DFT results

DFT-r2SCAN gives In2AlAs2Sb (Cm) an energy of formation of -0.37 eV/atom.

DFT (LDA) gives La2NiAl4Ge2 (I4/mmm) (remark: doubtful: it includes the strain energy of another functional's geometry) an energy of formation of -0.63 eV/atom.

SOGGA gives LaNiO6I (P312) (remark: doubtful: it includes the strain energy of another functional's geometry) an energy of formation of -1.48 eV/atom.

SevenNet-0 (machine-learned potential) gives TaNb6 (I4/mmm) an energy of formation of -0.01 eV/atom.

DFT-HSE06 predicts that Cs4PbGe3Sb4 (Cm) has an energy of formation of -0.27 eV/atom.

BEEF-vdW predicts that MgHgZnTe3 (Cm) (remark: doubtful: it includes the strain energy of another functional's geometry) has an energy of formation of -0.44 eV/atom.

N12 predicts that La2Zn2In (P4/mbm) (remark: doubtful: it includes the strain energy of another functional's geometry) has an energy of formation of -0.40 eV/atom.

DFT (LDA) gives CoTe2 (C2/m) an energy of formation of -0.16 eV/atom. As measured, CoTe2 (Pnnm) has a formation enthalpy of -19.5 kcal/mol (measured at 603-723 K, corrected to 298 K with estimated heat capacity change, emf cell).

DFT-r2SCAN predicts that CuPSe (Pnma) has an energy of formation of -0.19 eV/atom.

DFT-r2SCAN gives Zr4VN4 (I4/m) an energy of formation of -1.66 eV/atom.

DFT-PBEsol predicts that La2Mn2Rh3B4 (Fmmm) has an energy of formation of -0.55 eV/atom.

MACE-MPA-0 (machine-learned potential) predicts that SrZn2Sb2O8 (P-3) has an energy of formation of -1.73 eV/atom.

r2SCAN+SOC gives Ti2WCu (P4/mmm) an energy of formation of -0.05 eV/atom.

DFT-r2SCAN gives Au2In (Cmc21) (remark: doubtful: it includes the strain energy of another functional's geometry) an energy of formation of -0.17 eV/atom.

DFT-HSE06 gives Na4Lu4SeS7 (R3m) an energy of formation of -1.98 eV/atom.

DFT-PBEsol gives Cd2Sn2PSb3 (C2) an energy of formation of 0.00 eV/atom.